{"compound": "Ra3Y4O9", "space_group": "R32", "method": "r2SCAN shifted to the HSE06 gap", "index of refraction at 589 nm for light polarized perpendicular to the c-axis": 1.98, "refractive index n in the crystallographic c direction at λ = 589 nm": 2.03}
{"compound": "Sr3FeN3", "space_group": "Cmcm, orthorhombic", "method": "DFT-r2SCAN", "average volume per atom [A^3/atom]": 18.0}
{"compound": "LuCuW2O8", "space_group": "P2/c, monoclinic", "method": "DFT-r2SCAN", "valence-band hole effective mass at an angle of 12° to the reciprocal axis c* [m0]": 1.7, "hole eff. mass (12° from a) [m0]": 4.3, "effective mass of holes in the b direction [m0]": 7.5}
{"compound": "BaCaPd", "space_group": "Pmma, orthorhombic", "method": "r2SCAN+rVV10", "average Bader volume of Ba [Å³]": 47.5, "average Bader volume of Ca [Å³]": 16.7, "average Bader volume of Pd [Å³]": 33.5}
{"compound": "maricite-type AgMgVO4", "method": "DFT-r2SCAN", "Ag 4d PDOS per atom integrated over occupied states": 9.9, "band center ε_4d − E_VBM of occupied Ag states [eV]": -1.63, "V 3d PDOS per atom integrated over occupied states": 3.0, "band center ε_3d − E_VBM of occupied V states [eV]": -4.19, "O 2p PDOS per atom integrated over occupied states": 5.0, "band center ε_2p − E_VBM of occupied O states [eV]": -3.31}
{"compound": "PdP2O6", "space_group": "Pmna, orthorhombic", "method": "DFT-r2SCAN", "pressure coefficient of the band gap dE_g/dP [meV/GPa]": 22.9, "computed ∂E_g/∂(ln V) [eV]": -0.64, "computed a_V (lowest direct gap) [eV]": -1.19, "B [GPa]": 28.0}
{"compound": "C16H15N3O2", "space_group": "Cc, monoclinic", "method": "r2SCAN+rVV10", "⟨q_Bader⟩(C) [e]": 0.18, "⟨q_Bader⟩(H) [e]": 0.07, "⟨q_Bader⟩(O) [e]": -1.17, "⟨q_Bader⟩(N) [e]": -0.55}
{"compound": "ordered LiMg0.5Hg2Cd0.5", "space_group": "R-3m, rhombohedral", "method": "DFT-r2SCAN", "average Bader volume of Li [Å³]": 3.9, "average Bader volume of Mg [Å³]": 6.7, "average Bader volume of Hg [Å³]": 31.2, "average Bader volume of Cd [Å³]": 20.4}